Computed values

monoclinic W$_{6}$Ta$_{5}$Ti (space group C2/m), neutral V$_{\mathrm{W}}$ (next to 6 Ta and 2 Ti), periodic cell with 24 atoms | HSE06 | density of states within about 0.4 eV of the Fermi level 0.827 states/eV per atom
CoC4N2H8O4 (space group C2/m), neutral C vacancy (3-fold site), 38-atom cell, from the pure elements | r²SCAN (remark: doubtful: it includes the strain energy of another functional's geometry) | defect formation energy 4.84 eV